Computed values

compound  space group  functional  result
Cu2Au8Sn  C2/m  r²SCAN  volume 17.0 Å³ per atom
uranium antimonide (USb)  R-3m  r2SCAN+rVV10  resistivity times mean free path along worst axis 60.0 ×10⁻¹⁶ Ω m²; spin polarisation of current -12 %
InPdBa2O6  Fm-3m  r²SCAN  elastic constant (C11) 262 GPa; elastic constant (C12) 85.9 GPa; elastic constant (C44) 70.9 GPa
NiDyB4  I4/mmm  r²SCAN  field gradient Vzz (Ni) -3.46 ×10²¹ V/m²; field gradient's asymmetry (Ni) 0.78; quadrupole coupling size (Ni) 13.5 MHz; highest NQR line (Ni) 7.43 MHz